Simulation summary

PBEsol gives the (3 1 1) surface plane of α-tin (Fd-3m) (hydrogen-terminated film, 11.8 Å thick) a z_max − z_min of the non-H nuclei in the slab of 10.23 Å and a closest contact distance among atoms other than hydrogen of 2.798 Å.